Calculated properties

compound, symmetry, system, method, remark, result
"amorphous mixed oxide of indium, gallium and zinc in the atomic proportions 2:1:3", -, "O atom (bonded to 3 Zn; 4.00 Å from the defect) at an O vacancy with two H 3.6 and 3.9 Å away (charge +2; as one H on metal and a hydroxyl; the missing O was bonded to 1 In and 3 Zn; the metals nearest to the vacant site are Zn at 1.7 Å, Zn at 2.2 Å, Zn at 2.2 Å, In at 2.5 Å and Zn at 3.0 Å)", DFT-r2SCAN, such values missed their lab check; a learned potential made the glass, ¹⁷O QCC (C_Q) -2.03 MHz; electric-field-gradient (EFG) asymmetry η 0.72
(10-10)-oriented AlN whose outermost Al atoms each carry one NH2 and whose outermost N atoms each carry one H, -, "N atom (in C3H10AlN2O; bonded to 2 H and N; accepting 2 H bonds from N) of the adsorbed product of the step N-AlMe(OiPr)* + N2H4 → N-Al(OiPr)(NHNH2)* + CH4 (earlier: AlMe2(OiPr) monomer binds at N-H and loses Me as CH4), 1.08 nm⁻² coverage", r2SCAN ΔSCF on r2SCAN+rVV10 geometries, "its lab check passed, but had no case like this; the product may have lower forms", "BE(N 1s) relative to E_vac of the surface prior to adsorption (single-line experimental calibration) 404.40 eV; XPS chemical shift of N 1s from the substrate component 3.54 eV; N 1s CLS in the initial-state approximation, relative to the substrate peak 1.96 eV; final-state relaxation term in BE(N 1s) − BE(substrate N 1s) 1.58 eV"
OH-terminated α-cristobalite SiO2(101) with 4.9 OH nm⁻² as single silanols, -, "reaction O-WF5* + MeOH → O-WF4(OMe)* + HF (co-reactant's ligand exchange; following O-H* + WF6 → O-WF5* + HF; the grafted W is bonded to one O of the surface), 1.63 nm² supercell", rev-vdW-DF2//r2SCAN+rVV10, not checked against measurements, "reactant adsorption energy (negative if bound) -0.80 eV; reaction energy with reactants and products at infinite separation -0.25 eV; energy of reaction with all products still adsorbed, relative to the isolated reactants -0.66 eV; ΔE for desorption of the volatile product 0.41 eV"
silicon carbide (SiC), P6_3mc, "Sn_Si at the C core of the vacancy-type Frank partial, polytype 4H, Burgers vector b = 1/4[0001], line sense ⟨11-20⟩, fault lying in (0001), best core structure located, defects 12.3 Å apart along the core", dielectric-dependent r2SCAN hybrid on r2SCAN geometries, the same calculation in r2SCAN missed its lab check in Si, "E_b to the dislocation (q = 0, E_b > 0 attractive) 1.44 eV"
Si3N4/Al0.25Ga0.75N (polar faces), -, Al atom (bonded to 3 N at 1.87 to 1.88 Å and 1 Se at 2.38 Å; bonded to the added Se; 1.0 Å into the Al0.25Ga0.75N from the interface at the metal face (0001) of Al0.25Ga0.75N) at an N dangling bond (backed by two Si and one Al) with Se in place of the N (charge +1; spin moment 1 μB; 1.4 Å into the amorphous Si3N4 from the interface at the metal face (0001) of Al0.25Ga0.75N) in a stack, r2SCAN ΔSCF on HSE06 geometries, atoms' shifts narrowly missed their lab check; one small model of the interface; the mean of any spin-split line; its carriers may lie in a trap of the stack's own; the frozen core made Al's shifts 12% off in test molecules, Al 2p binding energy minus its average over interior sites of the Al0.25Ga0.75N without the defect 0.37 eV
"Si3N4 (amorphous, rearranged, with NH2 and NH)", -, "one impact of a neutral 50 eV Ar atom, tilted 75° from normal incidence, impact parameter 0.93 Å relative to H 0.8 Å under the top and 1.55 Å relative to N 1.4 Å under the top, 0 K, at the instant of greatest force acting on the projectile", DFT-r2SCAN, "not checked against measurements; one trajectory, not a mean; a learned potential made the glass", potential energy relative to the slab at rest and the projectile at infinity 5.48 eV
cubic yttria, -, "Ni_Y, Y site with O coordination number 6 and average bond distance 2.28 Å, supercell moment 1 μB for charge +2, 0 μB for charge +1, metastable atomic arrangement for charge +2", HISS + one-dimensional multiphonon theory with HSE06 coupling, "the same atoms are lower as another defect; the carrier changes its orbital on the way; the host also self-traps holes; from an extrapolated curve; such values missed their lab check badly, and real capture can be far faster", "σ_p (direct multiphonon, 300 K, q = +1) 7e-19 cm²"
amorphous In-Zn oxide (In:Zn = 1:5), -, "H atom (of a hydroxyl; nearest O at 1.006 and 1.64 Å; its O has Zn at 1.97 Å (which has 4 O), Zn at 2.13 Å (4 O), In at 2.30 Å (5 O)) at interstitial H (charge -1; as a hydroxyl; nearest metals Zn at 2.3 Å, Zn at 2.3 Å, Zn at 2.5 Å, Zn at 2.5 Å and In at 2.6 Å)", DFT-r2SCAN, "such values missed their lab check, which had only other elements; a learned potential made the glass; it may ionize in a larger cell; metals trap two of the electrons, and in HSE06 such forms are almost never as stable as charge +1", ²H quadrupolar coupling constant (C_Q) 0.176 MHz; electric-field-gradient (EFG) asymmetry η 0.05
Ir-on-Ir(111) thermal ALD (CpIr(cod) → O2 → H2), -, "doses: 10 Pa for 2 s then 100 Pa for 10 s then 100 Pa for 10 s, with 5 s purges, cod: 1,5-cyclooctadiene", a mean-field microkinetic model on optB88-vdW//rev-vdW-DF2 (worse than guessing on published processes), "this model missed its lab check; the model has no sink for the precursor's carbon, so any that stays limits growth; no growth of Ir; that may be false, as this functional puts deposition too far uphill", net Ir GPC at 100 °C 0.00 atoms/nm²
initially clean Mo(110) with 14.3 H atoms added per nm², -, "recoil ejection of H from the surface, T = 0 K, cell area A = 0.84 nm², outward recoil ⊥ surface, outermost H bound to 3 substrate Mo atoms", r2SCAN molecular dynamics, "this method missed its lab check on differences between elements' cohesive energies; from the kinematics of one elastic head-on hit from behind, so not a sputtering threshold", E_min for He ions to deliver the threshold recoil 5.00 eV; E_min for Ne ions to deliver the threshold recoil 17.7 eV; E_min for Ar ions to deliver the threshold recoil 33.5 eV; E_min for Kr ions to deliver the threshold recoil 68.5 eV; E_min for Xe ions to deliver the threshold recoil 106 eV; electron energy E_e required to produce the threshold recoil in a head-on elastic collision 1.48 keV
the aqueous cleavage of the Si-N bond of Si(NH2)3-NH2 (a cluster model of silicon nitride) by NH3, -, "3 further explicit waters, etchant at 1 mol/L, associative path", ωB97M-V/SMD//B3LYP-D4, this method missed its lab check, "ΔG(separated reactants → reactant complex) at 25 °C 19.3 kJ mol⁻¹; Gibbs free energy of the first transition state (Si-N bond formation) relative to the separated reactants at 25 °C 58.4 kJ mol⁻¹; ΔG(INT1, adduct) at 25 °C relative to separated reactants 58.0 kJ mol⁻¹; TS2 free energy referenced to the free reactants (H-transfer step, T = 25 °C) 69.0 kJ mol⁻¹; relative free energy at 25 °C of the adduct formed as the second intermediate, with the sum of the isolated reactants set to zero 61.9 kJ mol⁻¹; Gibbs free energy of TS3 (H transfer) relative to the separated reactants at 25 °C 71.8 kJ mol⁻¹"
monoclinic hafnia, -, "nearest-neighbor Zr_Hf–Cu_i pair, charge +3, atom: Zr with 7 O at 2.04 to 2.32 Å, part of the defect", PBEsol ΔSCF on r2SCAN geometries, "such values missed their lab check, which had only other elements", Zr 3d core-level shift with respect to Zr_Hf in the 0 charge state 0.69 eV
glassy GeSe, -, "reaction Ge-Se + CH3OH → Ge-OCH3 + H-Se of one molecule with one Ge-Se bond, at one 2.41 Å bond picked for a low transition state and for a low product, with the attacked Ge bonded to 1 Se and 3 Ge, and the leaving Se to 2 Ge at an angle of 113° to the bond", transition-state theory on r2SCAN+rVV10, not checked against measurements; a learned potential made the glass; the attacked bond doesn't fully break; no tunnelling or back reaction, "log10 prefactor (s⁻¹, incl. ZPE term, 25 °C) 15.0; log₁₀ of the elementary-step rate constant in s⁻¹ once the molecule has reached the bond, at 400 °C 1.4; common logarithm of the rate per bond in s⁻¹ at sorption equilibrium with 1 bar of gas at 400 °C -1.3; log10 prefactor (s⁻¹, incl. ZPE term, 400 °C) 13.6; log₁₀ of the elementary-step rate constant in s⁻¹ once the molecule has reached the bond, at 900 °C 6.2; common logarithm of the rate per bond in s⁻¹ at sorption equilibrium with 1 bar of gas at 900 °C 1.5"
clean Si(111)-2×2 with adatoms, -, "reaction Si3H8(g) → Si3H7* + H* (dissociative adsorption; Si3H7 goes to the Si rest atom and H to the Si adatom) at an adatom and the nearest rest atom (bare Si and bare Si), 1.54 nm² cell", transition-state theory on rev-vdW-DF2//r2SCAN+rVV10, r2SCAN+rVV10 missed its lab check on barriers; a lower path may exist, "base-10 logarithm of the per-site rate (s⁻¹, per free site) of barrier crossing from the gas at 1 Torr and 400 °C -0.5; base-10 logarithm of the per-site rate (s⁻¹, per free site) of barrier crossing from the gas at 1 Torr and 600 °C -0.2; base-10 logarithm of the per-site rate (s⁻¹, per free site) of barrier crossing from the gas at 1 Torr and 800 °C 0.0; base-10 logarithm of the per-site rate (s⁻¹, per free site) of barrier crossing from the gas at 1 Torr and 1000 °C 0.2; log10(k/s⁻¹) from the adsorbed state at 400 °C 7.5; log10(k/s⁻¹) from the adsorbed state at 600 °C 8.5"
SiH3N(CH3)2 adsorbed on Si-terminated CoSi2(111) precovered with 4.0 (Cp) per nm², -, 1.49 nm² cell, rev-vdW-DF2, "the layer has a lower arrangement that the search missed; a rough estimate, and no saddle", "adlayer penetration energy, referenced to the gas-phase molecule 0.45 eV"
a regular As-As bond near the interface of Al2O3 on As-terminated In0.5Ga0.5As(001), -, "1.2 Å into the In0.5Ga0.5As from interface 1, the upper As-terminated (001) face of In0.5Ga0.5As against Al2O3, total charge 0, reaction: among the atoms of As-As + HCl, a step that breaks As-As and As-H and forms As-As and As-H", RPBE, one path at one site in one model; not checked against measurements, energy of the reaction-path starting point relative to the neutral site and HCl at infinite separation 0.11 eV; relative energy of the final state (zero: separated neutral site and HCl gas molecule) -0.62 eV
amorphous Ga-Zn-O with Ga:Zn = 1:1, -, "Zn atom (neighbours O at 2.02, 2.02 and 2.08 Å; H at 1.58 Å; nearest metal Ga at 2.84 Å; 1.58 Å from the defect) at interstitial H (charge -1; as H on metal; nearest metals Zn at 1.6 Å, Zn at 1.8 Å, Ga at 3.1 Å, Ga at 3.2 Å and Zn at 3.3 Å)", HSE06 ΔSCF on r2SCAN geometries, "not checked against measurements; a learned potential made the glass; usually not the lowest form at this charge; without the cell's charged background, about 0.2 eV higher per unit of positive charge", Zn 2p core-level shift (CLS) from the mean Zn binding energy in the pristine film 0.51 eV
third transition state in the aqueous cleavage of the Si-Si bond of SiF3-SiH3 (a cluster model of silicon) by HF2⁻ with NH4⁺, -, "3 further explicit waters, etchant at 1 mol/L, its parts already together, associative path; at this point: Si-Si breaks and H transfer", ωB97M-V/SMD//B3LYP-D4, -, Si–Si(leaving group) Wiberg bond index 0.20; central Si atomic charge (IAO) 2.01 e; IAO charge on the leaving Si -0.19 e
reaction Si2H6* → SiH3SiH2* + H* on Si-terminated C54-TiSi2(111) precovered with 3.9 (Cp) per nm², -, surface cell area 1.82 nm², harmonic transition-state theory on RPBE//rev-vdW-DF2, the layer has a lower arrangement that the search missed; the saddle has no imaginary mode on a rigid slab; getting through the layer probably has a higher barrier, "log₁₀ of the reaction probability per gas-surface collision at 300 °C, without blocking by the layer -18.5"
the reaction Al(dmap)I2* → AlI2* + dmap* on Al/Cu-terminated θ-CuAl2(101), -, dmap: 1-dimethylamino-2-propoxide, harmonic transition-state theory on RPBE//rev-vdW-DF2, "an earlier saddle may be higher; the reactant is unbound in this method, so this means little", base-10 logarithm of the forward reaction rate constant in s⁻¹ at 200 °C 6.2; base-10 logarithm of the forward reaction rate constant in s⁻¹ at 300 °C 7.5; base-10 logarithm of the forward reaction rate constant in s⁻¹ at 400 °C 8.4
adsorbate-free β-Ga2O3(010) surface, -, "band of the Hf-Cl stretch of Cl bonded to Hf (one mode per cell) at the reacting site after the step HfCl4 → HfCl3* + Cl*, cell area 1.4 nm²", rev-vdW-DF2, "other bonds also changed, which the equation doesn't show; the product may have lower forms", mean bond distance of the stretching bonds 2.319 Å
shorted FeCAP made of (001)-oriented Pca21 HfO2 and Mo(110) electrodes, -, "8 cation planes thick, bcc Mo strained to fit the film, abrupt single-domain model, polarization counted from cubic fluorite, with 1/2 O added and 1/2 H added for each outermost cation at its top interface, polarized away from the top interface, at the interface that the polarization points away from", r2SCAN+rVV10, not checked against measurements, distance between the film's outermost cation plane and the first electrode plane 3.08 Å; first-layer buckling of the electrode 0.30 Å; area-normalized Bader charge of the adjacent half-electrode 7.92 e/nm²; average net Bader charge of the outermost H in the film -0.46 e; average net Bader charge of the outermost O in the film -1.20 e; largest outward offset of the film's H from its terminal cation layer 1.69 Å
HZO (HfZrO4), Pc, "nearest-neighbor W_Hf–H_i pair, spin magnetic moments of 1 and 2 μB in charge states +2 and +1, respectively, metastable in charge state +1", DFT-r2SCAN, "the pair isn't bound at some charges; from an extrapolated curve; such barriers missed their lab check, and real ones can be far lower", classical electron capture barrier at charge +2 from the configuration coordinate diagram 0.34 eV
zirconium monocarbide (ZrC), Fm-3m, "vacancy-mediated migration of Y, occupying the Zr lattice site, associated with a missing Zr atom", optB86b-vdW on r2SCAN geometries, the same calculation in r2SCAN missed its lab check; a lower path may be missing, activation energy of diffusion at a fixed vacancy concentration 4.25 eV
the reaction Ta((CH3)3CN)(N(CH3)2)2(NH2)* → Ta((CH3)3CN)(HN(CH3)2)(N(CH3)2)(NH)* on N-terminated ε-TaN(10-11), -, -, RPBE//rev-vdW-DF2, this method puts whole depositions too far uphill, ΔE of reaction with adsorbates at infinite separation -0.15 eV
α-aluminum oxide, -, "nearest-neighbor Y_Al–V_O pair, spin magnetic moments of 0 and 1 μB in charge states +2 and +1, respectively, metastable in charge state +2", DFT-HSE06, -, mass-weighted displacement ΔQ between charge states +2 and +1 1.64 amu^½ Å; largest atomic displacement between the +2 and +1 charge states 0.18 Å
scission of surface-bound Hf(NH2)I into surface-bound HfI and NH2 on the Hf/N termination of HfN(100), -, -, harmonic transition-state theory on RPBE//rev-vdW-DF2, -, base-10 logarithm of the forward reaction rate constant in s⁻¹ at 200 °C -3.9; base-10 logarithm of the forward reaction rate constant in s⁻¹ at 300 °C -1.0; base-10 logarithm of the forward reaction rate constant in s⁻¹ at 400 °C 1.1; log10 of the backward rate constant in site⁻¹ s⁻¹ at 300 °C and unit coverages 11.0
reaction Ru(chd)(CO)3* → Ru(chd)(CO)2* + CO* on Ru(10-11), -, "chd: 1,3-cyclohexadiene", optB88-vdW//rev-vdW-DF2, "the same calculation in rev-vdW-DF2 missed its lab check; no saddle, as the path falls straight to the products", "top of the proposed energy profile, referenced to the adsorbed reactant 0.10 eV; highest energy on the proposed pathway, relative to the vapour-phase reactant -4.07 eV"
amorphous InGaZnO4 with 6.9 OH per nm², -, "Hf atom (in Cl2HHfO; bonded to O and 2 Cl, and to 3 O of the surface) of the adsorbed product of the step O-HfCl3* + H2O → O-HfCl2(OH)* + HCl (earlier: HfCl4 binds at O-H and loses Cl as HCl), coverage 0.86 per nm²", r2SCAN ΔSCF on r2SCAN+rVV10 geometries, "its lab check passed, but had no case like this; one small patch, and a learned potential made the glass; the surface is metastable, as it has a lower form; its calibration, in a metal, may not carry over; the product may have lower forms; less sure for a transition metal in a compound", BE(Hf 4f7/2) relative to E_vac of the surface prior to adsorption (single-line experimental calibration) 21.12 eV
hexagonal La2O3, P-3m1, "Al on La's site next to a vacancy of O, charge +2, at a 6-fold site of O, 4-fold site of O and a 4-fold site of O, C1 symmetry, local vibrational mode: the 2nd highest of 4, mainly a stretch of O-Al", PBEsol at r2SCAN's lattice, "its lab check passed, but had no case like this", ω_harm 623 1/cm
gaseous SiH2(vinyl), -, name: dihydrido(vinyl)silicon, G0W0@ωB97X-D3(BJ)//ωB97X-D3(BJ), not checked against measurements, "vertical ionization energy from occupied level 7 (counted from the HOMO, degenerate levels as one) 15.8 eV; vertical ionization energy from occupied level 8 (counted from the HOMO, degenerate levels as one) 17.1 eV; vertical ionization energy from occupied level 9 (counted from the HOMO, degenerate levels as one) 17.5 eV; vertical ionization energy from occupied level 10 (counted from the HOMO, degenerate levels as one) 19.6 eV; vertical ionization energy from occupied level 11 (counted from the HOMO, degenerate levels as one) 24.5 eV"
gallium(III) nitride (GaN), -, "nearest-neighbor As_N–Fe_Ga pair, net charge -1, spin quantum number 2, approx. C1 local symmetry", r2SCAN on HSE06 geometries, -, total spin population on the As atoms 0.07 electrons; total spin population on the Fe atoms 3.41 electrons; total spin population on the Ga atoms 0.12 electrons; total spin population on the N atoms 0.40 electrons